{"compound": "Cu(100) contact on BiGaO3(100)", "method": "r2SCAN+rVV10 with HSE06 band edges", "remark": "this method failed a lab check: a barrier's change between two metals on one substrate", "electron barrier height [eV]": 0.822, "hole barrier height [eV]": 2.12}